First-principles data

Formula  Symmetry  Functional  Remark  Compression modulus [GPa]
Hf3 S2  I4/mmm, tetragonal  rVV10  -  90
Ge2 Se6 Sn1  C2/c, monoclinic  PBEsol  -  19
CuAu2AsTe4  I-42m  MACE-MPA-0 (machine-learned potential)  -  42
As1 Br1 Ca3 Cl2  P4/mmm, tetragonal  vdW-DF2  -  37
double perovskite Ba₂MgTeO₆  -  PET-OMat-S (machine-learned potential)  -  110
potassium metagallate (KGaO₂)  P6₃/mmc, hexagonal  LDA  -  132
HfZr3Pd2  P4mm  PBEsol  -  138
Se5 Sn2 Sr4 Te1  C2/m, monoclinic  MACE-MPA-0 (machine-learned potential)  -  40
Pb5 S2 Se4 Sn1  C2/m, monoclinic  PBEsol  -  56
ordered Ta₀.₅Nb₀.₅As  Pc, monoclinic  r²SCAN  -  180
Li1 Ru1 Sn1 Ta1  F4̄3m, cubic  PET-MAD-S 1.6+D3(BJ) (machine-learned potential)  -  184
Na3LiH4Se4  P1  PET-MAD-S 1.6+D3(BJ) (machine-learned potential)  doubtful  13
Cd1 Ni1 O1 S1  P4/nmm, tetragonal  r²SCAN  -  78
Ag1 Al3 Pd3  Imm2, orthorhombic  PBEsol  -  138
CaRhN  P42/mmc  PET-OMAD-S (machine-learned potential)  -  99
Ca2 Mg1 S3  P3̄m1, trigonal  PBEsol  -  67
Au2In3Sb  P-4m2  PBEsol  -  74
Mn3FeRh2  P4/mmm  PBEsol  -  215
Ag1 Pd1 Y2  P4/mmm, tetragonal  PBEsol  -  86
Br4 Cs1 Cu2 Li1  I222, orthorhombic  PBEsol  -  10
Ca4 O5 Pb1  I4/m, tetragonal  PBEsol  -  111
Cs1 Te4 Tl1 Y2  P6̄m2, hexagonal  PBEsol  -  32
Al1 La2 Ni2 Si1  P4mm, tetragonal  PET-OMat-S (machine-learned potential)  -  56
Mg2Si2PSbAs2  C2  PBEsol  -  60